First-principles data

With r2SCAN, we obtain for orthorhombic RhPd5In2 in Pbam, No. 55 a Rh 4d contribution to N(EF) in states per eV per Rh atom of 2.18, a Pd 4d contribution to N(EF) in states per eV per Pd atom of 0.73, an In 5s contribution to N(EF) in states per eV per In atom of 0.18 and an In 5p contribution to N(EF) in states per eV per In atom of 0.14.
Calculations on SrCa2In2Ge in Cmcm with r2SCAN yield a Sr 4d contribution to N(EF) in states per eV per Sr atom of 0.28, a Ca 3d contribution to N(EF) in states per eV per Ca atom of 0.28, an In 5s contribution to N(EF) in states per eV per In atom of 0.019, an In 5p contribution to N(EF) in states per eV per In atom of 0.48, a Ge 4s contribution to N(EF) in states per eV per Ge atom of 0.002 and a Ge 4p contribution to N(EF) in states per eV per Ge atom of 0.21.
Calculations on tetragonal Nd2InGe2 in P4/mbm, No. 127 with r2SCAN yield a Nd 5d contribution to N(EF) in states per eV per Nd atom of 0.52, an In 5s contribution to N(EF) in states per eV per In atom of 0.23, an In 5p contribution to N(EF) in states per eV per In atom of 0.21, a Ge 4s contribution to N(EF) in states per eV per Ge atom of 0.052 and a Ge 4p contribution to N(EF) in states per eV per Ge atom of 0.20.
With r2SCAN, we obtain for tetragonal Cr2B in I4/mcm, No. 140 a Cr 3d contribution to N(EF) in states per eV per Cr atom of 0.98 and a B 2p contribution to N(EF) in states per eV per B atom of 0.064.
With r2SCAN, we obtain for hexagonal HfZr6Bi2 in P-62m, No. 189 a Hf 5d contribution to N(EF) in states per eV per Hf atom of 0.43, a Zr 4d contribution to N(EF) in states per eV per Zr atom of 0.69, a Bi 6s contribution to N(EF) in states per eV per Bi atom of 0.005 and a Bi 6p contribution to N(EF) in states per eV per Bi atom of 0.075.
Calculations on tetragonal Ba2NiIr3Sn4 in P-4m2, No. 115 with r2SCAN yield a Ba 5d contribution to N(EF) in states per eV per Ba atom of 0.56, a Ni 3d contribution to N(EF) in states per eV per Ni atom of 0.87, an Ir 5d contribution to N(EF) in states per eV per Ir atom of 0.80, a Sn 5s contribution to N(EF) in states per eV per Sn atom of 0.065 and a Sn 5p contribution to N(EF) in states per eV per Sn atom of 0.54.
Calculations on hexagonal Ti2Ni3Si in P63/mmc, No. 194 with r2SCAN yield a Ti 3d contribution to N(EF) in states per eV per Ti atom of 1.36, a Ni 3d contribution to N(EF) in states per eV per Ni atom of 0.57 and a Si 3p contribution to N(EF) in states per eV per Si atom of 0.24.
With r2SCAN, we obtain for tetragonal Rh2CuGe in P4/mmm, No. 123 a Rh 4d contribution to N(EF) in states per eV per Rh atom of 0.80, a Cu 3d contribution to N(EF) in states per eV per Cu atom of 0.43, a Ge 4s contribution to N(EF) in states per eV per Ge atom of 0.021 and a Ge 4p contribution to N(EF) in states per eV per Ge atom of 0.092.
Calculations on NbV2Ir3 in P4/mmm with r2SCAN yield a Nb 4d contribution to N(EF) in states per eV per Nb atom of 0.78, a V 3d contribution to N(EF) in states per eV per V atom of 1.14 and an Ir 5d contribution to N(EF) in states per eV per Ir atom of 0.38.
Calculations on CrI2F2 in Cmmm with r2SCAN+U+rVV10 yield a Cr 3d contribution to N(EF) in states per eV per Cr atom of 0.37, an I 5p contribution to N(EF) in states per eV per I atom of 0.25 and a F 2p contribution to N(EF) in states per eV per F atom of 0.021.
With r2SCAN, we obtain for tetragonal SrScGa in P4/nmm, No. 129 a Sr 4d contribution to N(EF) in states per eV per Sr atom of 0.26, a Sc 3d contribution to N(EF) in states per eV per Sc atom of 0.62, a Ga 4s contribution to N(EF) in states per eV per Ga atom of 0.021 and a Ga 4p contribution to N(EF) in states per eV per Ga atom of 0.36.
Calculations on cubic ScTiCuGa in F-43m, No. 216 with r2SCAN yield a Sc 3d contribution to N(EF) in states per eV per Sc atom of 0.33, a Ti 3d contribution to N(EF) in states per eV per Ti atom of 0.51, a Cu 3d contribution to N(EF) in states per eV per Cu atom of 0.073, a Ga 4s contribution to N(EF) in states per eV per Ga atom of 0.003 and a Ga 4p contribution to N(EF) in states per eV per Ga atom of 0.17.
With r2SCAN, we obtain for hexagonal AcReH9 in P63/mmc, No. 194 an Ac 6d contribution to N(EF) in states per eV per Ac atom of 0.48, an Ac 5f contribution to N(EF) in states per eV per Ac atom of 0.12, a Re 5d contribution to N(EF) in states per eV per Re atom of 0.63 and a H 1s contribution to N(EF) in states per eV per H atom of 0.021.
Calculations on orthorhombic Sr2Pd3AsP2 in Immm, No. 71 with r2SCAN yield a Sr 4d contribution to N(EF) in states per eV per Sr atom of 0.18, a Pd 4d contribution to N(EF) in states per eV per Pd atom of 0.30, an As 4s contribution to N(EF) in states per eV per As atom of 0.017, an As 4p contribution to N(EF) in states per eV per As atom of 0.36 and a P 3p contribution to N(EF) in states per eV per P atom of 0.30.
With r2SCAN+rVV10, we obtain for tetragonal Np2AuSb4 in P-4m2, No. 115 a Np 6d contribution to N(EF) in states per eV per Np atom of 0.30, a Np 5f contribution to N(EF) in states per eV per Np atom of 0.72, an Au 5d contribution to N(EF) in states per eV per Au atom of 0.12, a Sb 5s contribution to N(EF) in states per eV per Sb atom of 0.023 and a Sb 5p contribution to N(EF) in states per eV per Sb atom of 0.44.
Calculations on KCeCuTe4 in P4/nmm with r2SCAN+rVV10 yield a Ce 5d contribution to N(EF) in states per eV per Ce atom of 0.034, a Ce 4f contribution to N(EF) in states per eV per Ce atom of 0.43, a Cu 3d contribution to N(EF) in states per eV per Cu atom of 0.40, a Te 5s contribution to N(EF) in states per eV per Te atom of 0.013 and a Te 5p contribution to N(EF) in states per eV per Te atom of 0.33.
With r2SCAN, we obtain for Hf6In2N in Fm-3m a Hf 5d contribution to N(EF) in states per eV per Hf atom of 1.33, an In 5s contribution to N(EF) in states per eV per In atom of 0.004, an In 5p contribution to N(EF) in states per eV per In atom of 0.14 and a N 2p contribution to N(EF) in states per eV per N atom of 0.21.
With r2SCAN, we obtain for TaAl2 in Pnma a Ta 5d contribution to N(EF) in states per eV per Ta atom of 0.85 and an Al 3p contribution to N(EF) in states per eV per Al atom of 0.14.
With r2SCAN, we obtain for hexagonal Ti5Si3C in P63/mcm, No. 193 a Ti 3d contribution to N(EF) in states per eV per Ti atom of 0.86, a Si 3p contribution to N(EF) in states per eV per Si atom of 0.11 and a C 2p contribution to N(EF) in states per eV per C atom of 0.18.
Calculations on rhombohedral Sr3MgIr8 in R3m, No. 160 with r2SCAN yield a Sr 4d contribution to N(EF) in states per eV per Sr atom of 0.086 and an Ir 5d contribution to N(EF) in states per eV per Ir atom of 1.02.
Calculations on rhombohedral Mg2Pd4SnBi in R-3m, No. 166 with r2SCAN yield a Pd 4d contribution to N(EF) in states per eV per Pd atom of 0.21, a Sn 5s contribution to N(EF) in states per eV per Sn atom of 0.098, a Sn 5p contribution to N(EF) in states per eV per Sn atom of 0.57, a Bi 6s contribution to N(EF) in states per eV per Bi atom of 0.056 and a Bi 6p contribution to N(EF) in states per eV per Bi atom of 0.47.
With r2SCAN, we obtain for monoclinic Cr3Te2S2 in C2/m, No. 12 a Cr 3d contribution to N(EF) in states per eV per Cr atom of 0.42, a Te 5s contribution to N(EF) in states per eV per Te atom of 0.048, a Te 5p contribution to N(EF) in states per eV per Te atom of 0.18 and a S 3p contribution to N(EF) in states per eV per S atom of 0.18.
With r2SCAN, we obtain for YSc12Zr5 in C2/m an Y 4d contribution to N(EF) in states per eV per Y atom of 0.90, a Sc 3d contribution to N(EF) in states per eV per Sc atom of 0.83 and a Zr 4d contribution to N(EF) in states per eV per Zr atom of 1.06.
With r2SCAN, we obtain for orthorhombic Y2Zn3 in Cmcm, No. 63 an Y 4d contribution to N(EF) in states per eV per Y atom of 1.16 and a Zn 3d contribution to N(EF) in states per eV per Zn atom of 0.013.